Computed values

Formula, Space group, Case, Theory, Result
MgMoTeO6, P21212, "interstitial O, in the growth that favours it most", r2SCAN+rVV10 with HSE06 band edges, charge-state +2 formation energy (EF at the VB maximum) 0.51 eV; charge-state +1 formation energy (EF at the VB maximum) 1.25 eV
Ba3ZnPtO6, R-3c, "Pt on Zn's site, in the growth that favours it most", r2SCAN with HSE06 band edges, charge-state 0 formation energy (EF at the VB maximum) 0.18 eV